Q: What does HSE12 give for W$_{3}$NbSe$_{7}$Te in #156 (under uniaxial strain of -3% in the [1-100] direction)?
A: The N(E) within ~0.4 eV of E$_{F}$ is 0.195 states/eV per atom.

Task: estimate the PBEsol+SOC result for Al9Y3N2 in P-3m1 (on the lattice of Al9In3N2).
Answer: N(E) within ~0.4 eV of E$_{F}$ 0.446 states/eV per atom

Task: estimate the TM result for AuAgTa$_{3}$ in #42 (I4mm ordering).
Answer: N(E) within ~0.4 eV of E$_{F}$ 0.591 states/eV per atom

Q: What does HSE06+D3(BJ) give for SnVW$_{2}$S$_{8}$ in #44 ((010) in-plane biaxial strain of -0.75%) (remark: doubtful: the cells may be in different spin or electronic states, so their differences needn't come from the stated change)?
A: The N(E) within ~0.4 eV of E$_{F}$ is 0.149 states/eV per atom, the near-E$_{F}$ spin polarization is 34.12 % and the max. atomic spin moment m$_{s}$ is 1.352 μB.

Q: What does DFT (PBEsol) give for Ti$_{7}$C$_{2}$N$_{5}$ in #12 (P = 12 GPa)?
A: The N(E) within ~0.4 eV of E$_{F}$ is 0.347 states/eV per atom.

Task: estimate the BEEF-vdW result for Y6P3As2Bi in C2/m.
Answer: N(E) within ~0.4 eV of E$_{F}$ 0.137 states/eV per atom

Q: What does HSE12 give for HfSnTe4 in P-3m1?
A: The N(E) within ~0.4 eV of E$_{F}$ is 0.130 states/eV per atom.

Task: estimate the HLE17 result for Ni4AgSe8 in F-43m.
Answer: N(E) within ~0.4 eV of E$_{F}$ 0.630 states/eV per atom